First-principles data

## the gas-phase dissociative electron attachment e⁻ + Zn(CH2Ph)Cl → Zn(CH2Ph)⁻ + Cl
PBE0-D3(BJ)//ωB97X-D3(BJ) results
remark: not checked against measurements
0 K thermochemical threshold energy: 3.19 eV

## Sr-substituted polar orthorhombic ZrO₂ with Sr on 3.12% of cation sites and 1.56% of the O sites vacant to compensate it, (111)-oriented film at +3% biaxial strain, single Zr₃₁SrO₆₃ special quasirandom structure
r²SCAN+rVV10 results
density (ρ): 5.780 g cm⁻³
effective frequency of the polar phonons: 249 cm-1

## cobalt silicide CoSi₂ (Fm3̄m), CaF2-type, under uniaxial tensile stress along [100]
r2SCAN results
remark: run without spin, though a magnetic state lies lower at the highest stress; past the first instability in r2SCAN
transverse strain along [010] at 30% tensile strain: -7.7 %
transverse strain along [010] at 32.5% tensile strain: -8.0 %
transverse strain along [010] at 35% tensile strain: -8.3 %
transverse strain along [010] at 37.5% tensile strain: -8.6 %
transverse strain along [010] at 40% tensile strain: -8.8 %
transverse strain along [010] at 42.5% tensile strain: -9.0 %

## amorphous InGaZnO₄ quenched at 270 K/ps, In atom (bonded to 6 O; 2.52 Å from the defect) at interstitial H (charge -1; as a hydroxyl; nearest metals Ga at 2.4 Å, In at 2.5 Å, Zn at 2.5 Å, In at 2.8 Å and In at 2.8 Å)
r2SCAN results
remark: such values missed their lab check, which had only other elements; a learned potential made the glass; metals trap two of the electrons, and in HSE06 such forms are almost never as stable as charge +1; includes a lasting rearrangement of the glass
¹¹⁵In quadrupolar coupling constant C_Q: -137 MHz
quadrupole asymmetry parameter η: 0.16

## a shorted capacitor of wurtzite Al0.67Sc0.33N (0001) between SrO-ended SrNbO3(001) electrodes, 8 cation planes thick, ordered alloy with zigzag chains of the rarer cation, cubic perovskite SrNbO3 strained to fit the film, abrupt single-domain model, at the interface that the polarization points toward
r²SCAN+rVV10 results
remark: not checked against measurements; an electrode reconstructed
area-normalised count of contacts from film scandium to electrode strontium: 7.2 per nm²
shortest Sc(film)–Sr(electrode) distance: 3.29 Å
average Sc–Sr contact length (Sc in the film, Sr in the electrode): 3.56 Å

## a-TiO₂ (4.1 OH/nm²), MoO2Cl2 adsorbed on a full inhibitor layer of butylphosphonic acid (bound by BuPO3H2 + OH* → PC4H10O3* + H2O; 3.4 per nm²), less one molecule per cell,, 1.46 nm² supercell
transition-state theory on optB88-vdW//r²SCAN+rVV10 results
remark: not checked against measurements; one patch of a glass that a learned potential made; the reference layer relaxed to a lower form; with estimated vibrations
Arrhenius activation energy Ea,des for desorption of the intact molecule, T = 400 °C: 0.88 eV
log10 of the molecular desorption rate constant in s⁻¹ at 250 °C: 9.4
log10 of the molecular desorption rate constant in s⁻¹ at 400 °C: 11.3
log10 of the molecular desorption rate constant in s⁻¹ at 550 °C: 12.5

## GeAsSe (Pnna), carbon interstitial (Cᵢ)
r²SCAN+rVV10 with HSE06 band edges results
remark: a lower state may be missing; a further charge may be stable
most positive thermodynamically stable charge state: 1 e
lowest stable charge state: -2 e

## reaction 14/3 Rh(s) + B2H6(g) → 2/3 Rh7B3(s) + 3 H2(g)
optB88-vdW//rev-vdW-DF2 results
remark: not checked against measurements
E_elec(products) − E_elec(reactants): -1.39 eV
ΔrG at 200 °C, pi = 1 bar for every gas: -2.88 eV
ΔrG at 300 °C, pi = 1 bar for every gas: -3.12 eV
ΔrG at 400 °C, pi = 1 bar for every gas: -3.36 eV

## monoclinic Ga₂O₃, tantalum on the gallium site (TaGa), ground-state structure at each charge state q
DD-r²SCAN results
remark: not checked against measurements
charge-state transition level (+2/+1) referenced to the VBM: 4.47 eV
shift per unit pressure of the (+2/+1) defect level measured from the valence band edge, ET − EV: 2 meV/GPa
pressure coefficient of the energy separation from the (+2/+1) level up to the CBM: 42 meV/GPa

## interstitial hydrogen near the interface between amorphous HfO₂ and the underlying amorphous InGa₃Zn₂O₈, 0.9 Å inside a-InGa₃Zn₂O₈ from interface 1, O coordination number 1 (q = +1) and 1 (q = -1)
HSE06 results
remark: one site in one model; a metastable level; the glass itself may hold the carrier; includes a wider rearrangement of the stack; the H stays a proton, with its electrons on the stack's own atoms; this method missed its lab check; includes rebonding
vertical CTL (-1 → 0) referenced to the VBM of a-InGa₃Zn₂O₈: 1.49 eV
E(q = 0, geometry of q = -1) − E(q = 0, relaxed geometry): 1.31 eV
mass-weighted structural difference between the equilibrium geometries in charge states 0 and -1: 7.0 amu^½ Å

## α-AlF₃(011̄2) with one extra AlF₃ formula unit, added Al atom (originally bonded to 5 F) carrying 1 CH3 (the surface has 1 F fewer), 1.92 nm² surface cell
r²SCAN+rVV10 results
Bader atomic charge of Al: 2.55 e
summed ligand Bader charge: -0.73 e
outward displacement of the Al atom: 0.08 Å
length of the shortest bond between Al and a surface atom: 1.86 Å
number of bonds still linking the Al atom to the surface: 4

## interstitially incorporated Be in amorphous SiO₂, 0 charge state, average over supercells
PBEsol on r²SCAN geometries results
remark: not checked against measurements; a learned potential made the glass; a lower path may be missing
activation barrier for moving 10 Å from the ground-state site: 3.69 eV

## adsorbate-free Rh(111), surface Rh atom (bonded to 9 Rh, and to C of the adsorbate; 0.1 Å above the adsorbate-free surface's top heavy atom) beside intact adsorbed HCHO, surface concentration Γ = 1.01 nm⁻²
PBEsol ΔSCF on r²SCAN+rVV10 geometries results
Rh 3d5/2 core-level binding energy relative to EF (calibrated against one experimental peak): 306.96 eV
ΔBE(Rh 3d5/2) vs. the substrate peak: -0.25 eV

## SiMe4 adsorbed on fluorinated monoclinic ZrO2(-111), with 18.0 F per nm², non-dissociative adsorption, θ = 0.75 nm⁻²
r²SCAN+rVV10 results
remark: the surface is metastable, as it has a lower form
slab deformation energy: 0.06 eV
adsorbate contribution to the deformation energy: 0.03 eV
interaction energy of the strained adsorbate and surface in the distortion/interaction analysis: -0.52 eV
nonlocal vdW term of the adsorption energy: -0.33 eV

## a-InGaZnO (In:Ga:Zn = 4:1:1), Zn atom (bonded to 4 O; to 5 O without the defect; 2.74 Å from the defect) at an O vacancy (charge +2; the missing O was bonded to 2 In, 1 Ga and 1 Zn; nearest metals Ga at 2.3 Å, In at 2.3 Å, In at 2.5 Å, Zn at 2.7 Å and In at 3.6 Å)
r2SCAN results
remark: not checked against measurements; a learned potential made the glass; includes a lasting rearrangement of the glass; without the cell's charged background, about 0.2 eV higher per unit of positive charge; with the core hole its sign may differ
initial-state ΔBE(Zn 1s) vs. the Zn mean in the defect-free film: 0.39 eV
initial-state Zn 1s core-level binding energy shift relative to the same atom in the defect-free structure: 0.32 eV

## Ir (Fm3̄m), interstitial-interstitial C–N complex, 108-site supercell, C–N distance 4.19 Å, no shared host neighbors, C coordinated by 6 Ir and N by 4 Ir
r2SCAN results
remark: not checked against measurements; may not be converged with the cell's size
binding energy Eb (positive values indicate an attractive interaction): 0.053 eV

## the Σ75 (7-51)[11-2] symmetric tilt grain boundary in rock-salt MgO
PBEsol results
remark: not checked against measurements
grain boundary energy per unit area: 2.126 J/m²

## TiI₄ on the bare ruthenium (0001) surface, non-dissociative adsorption, θ = 0.99 nm⁻²
vdW-DF2 results
remark: partly dissociated, with a bond stretched by over 18%; at best metastable, as a reacted form is lower in r2SCAN+rVV10
shortest Ti-Ru bond length between adsorbate and surface: 2.20 Å

## transition state of the gas-phase abstraction TiCpCl3 + CH3 → TiCpCl2 + CH3Cl, doublet pathway
ωB97X-D3(BJ) results
breaking titanium–chlorine bond distance: 2.23 Å
Mayer bond order of the breaking Ti–Cl bond: 0.99
d(C–Cl) of the forming bond: 2.35 Å
Mayer bond order of the forming C-Cl bond: 0.30

## wurtzite ZnO (P63mc), As on O's site, charge -1, no free-carrier scattering, 1e20 defects/cm³
PBEsol (partly with r²SCAN force constants) + T-matrix and Boltzmann transport results
remark: the same calculation in r2SCAN missed its lab check on dopants that give free carriers; the defect's scattering is probably a little low
300 K lattice thermal conductivity k⊥c: 25.1 W/m·K
phonon thermal conductivity parallel to the c-axis at T = 300 K: 29.2 W/m·K

## porous organosilica glass (SiCOH) with Me/Si = 2/3 (simulation cell: Si₂₇C₁₈O₄₅H₅₄), one Kr atom, at rest in the lowest-energy site of one cell, centered 3.05 Å from the nearest atom of the pristine glass, shortest contact Kr–H 3.11 Å
r²SCAN+rVV10 results
remark: the glass is a bond-switching model
krypton partial charge from Bader analysis: 0.00 e
largest shift in position of a host atom: 0.16 Å
glass-network distortion energy ΔE_dist: 0.00 eV

## a-InGaZnO (In:Ga:Zn = 4:2:3), O atom (bonded to 2 In and 2 Zn; 2.78 Å from the defect) at an O vacancy holding one H (charge +1; as H on metal; the missing O was bonded to 3 In and 1 Zn; nearest metals In at 2.1 Å, In at 2.3 Å, Zn at 2.3 Å, In at 2.4 Å and Zn at 3.2 Å)
r2SCAN results
remark: such values missed their lab check; a learned potential made the glass
¹⁷O C_Q: 2.55 MHz
quadrupole asymmetry parameter η: 0.26

## gas-phase reaction SiFClBrI⁻ → SiFClBr⁻ + I
ωB97M-V//ωB97X-D3(BJ) results
remark: not checked against measurements
dissociation energy (T = 0 K): 1.37 eV

## Pt (Fm3̄m), single B-step kink (close-packed step, triangular microfacet) on (111), non-reconstructed (17 19 9) vicinal model, 12.5 Å between kinks, 8.0 Å terraces
RPBE on rescaled PBEsol geometries results
remark: the same calculation in r2SCAN+rVV10 missed its lab check; not converged with the slab's thickness or the k-mesh
kink formation energy Ek: 212 meV
mean thermal kink spacing x0 (independent-kink estimate, 25 °C): 530 nm
mean thermal kink spacing x0 (independent-kink estimate, 200 °C): 25 nm
mean thermal kink spacing x0 (independent-kink estimate, 400 °C): 5.6 nm

## gas-phase electron-impact dissociative ionization e + GeCl₃(OCH₂CF₃) → GeCl₃⁺ + OCH₂CF₃ + 2e
ωB97M-V//ωB97X-D3(BJ) results
remark: not checked against measurements
0 K thermochemical threshold energy: 12.10 eV

## intermetallic ScNiGa₂ (Cmcm), b > c > a
r²SCAN + Boltzmann transport with electron-phonon scattering results
remark: this method missed its lab check
electrical resistivity due to phonon scattering at 295 K, current along a: 14.0 μΩ-cm
electron-phonon resistivity at 295 K along [010]: 22.8 μΩ-cm
phonon-limited electrical resistivity along c at 295 K: 24.9 μΩ-cm
phonon-limited ρ (295 K, from direction-averaged σ): 19.3 μΩ-cm
λ_mfp at 295 K, from ρλ/ρe-ph: 8.04 nm

## amorphous MoO3 with 4.1 OH per nm² (a model of molybdenum's native oxide), reaction [C6H6N]* + HfCl4 → Cl* + [C6H6N]HfCl3 at a full inhibitor layer of aniline (bound by aniline + OH* → C6H6N* + H2O; 2.7 per nm²), 1.46 nm² cell
optB88-vdW//r²SCAN+rVV10 results
remark: not checked against measurements; from a constrained structure, not a true saddle; one patch of a glass that a learned potential made; the products lie above the transition state
apparent activation energy relative to the separated reactants: 0.24 eV

## otherwise hydrogen-covered (0001) face of 4H-SiC with bilayer steps, reaction SiCl3CH3(g) → SiCl2CH3* + Cl* (dissociative adsorption; SiCl2CH3 goes to the C atom and Cl to the Si atom) at an atom of a step's edge and the lower terrace's nearest (bare C and bare Si), 2.62 nm² surface cell
r²SCAN+rVV10 results
transition-state interatomic distance of the Si–C bond made in the reaction: 3.23 Å
transition-state interatomic distance of the Cl–Si bond made in the reaction: 2.29 Å
TS bond length of the Si–Cl bond that is cleaved: 2.24 Å
lower bound on the imaginary frequency of the transition state: 78 cm-1

## anatase-phase TiO₂ in which 1 Bi and 1 Ta replace Ti atoms in a cell of 8 formula units, minimum-energy configuration among those examined, symmetry P1, at zero applied stress, ideal anatase axes ordered a ≤ b
r²SCAN+rVV10 results
remark: this method missed its lab check; the cell is polar, so this may be a frozen ferroelectric's response
soft-mode frequency (E ∥ a): 138 cm-1
frequency of the soft mode polarized along b: 130 cm-1
polar soft-mode frequency ωSM along c: 229 cm-1
soft-mode fraction of the ionic dielectric tensor component ε_ion,aa: 0.14
soft-mode dielectric strength normalised to the sum over all polar phonons (E ∥ b): 0.12
soft-mode dielectric strength normalised to the sum over all polar phonons (E ∥ c): 0.12

## gaseous TaH2Cl⁺, doublet, cation of: chlorodihydridotantalum
ωB97X-D3(BJ) results
harm. freq. (mode 1/6, ascending): 406 cm-1
harm. freq. (mode 2/6, ascending): 470 cm-1
harm. freq. (mode 3/6, ascending): 502 cm-1
harm. freq. (mode 4/6, ascending): 738 cm-1
harm. freq. (mode 5/6, ascending): 2019 cm-1
harm. freq. (mode 6/6, ascending): 2025 cm-1

## Si(100)-p(2×2) (clean, buckled dimers), surface Si atom (bonded to 3 Si, and to C of the adsorbate; 0.4 Å below the adsorbate-free surface's top heavy atom) beside intact adsorbed HCOOH, surface concentration Γ = 0.85 nm⁻²
r²SCAN ΔSCF on r²SCAN+rVV10 geometries results
remark: at best metastable, as a reacted form is lower
Si 2p3/2 core ionization energy (relative to the vacuum level of the surface with no adsorbate, calibrated using one experimental peak): 103.98 eV
ΔBE(Si 2p3/2) vs. the substrate peak: -0.27 eV
Si 2p3/2 XPS shift due to initial-state effects, measured from the substrate's own peak: -0.41 eV
Si 2p3/2 core-level shift from the substrate line (final-state part only): 0.14 eV

## vanadium silicide VSi₂ (P6₂22), H at a vacancy trap on the V sublattice, H coordinated by 1 V and 2 Si
RPBE on rescaled r²SCAN geometries results
remark: not checked against measurements
binding energy of interstitial hydrogen to the vacancy excluding ZPE (positive for attraction): 0.44 eV
energy released when the vacancy captures an interstitial H atom (positive if exothermic, with r²SCAN zero-point correction): 0.47 eV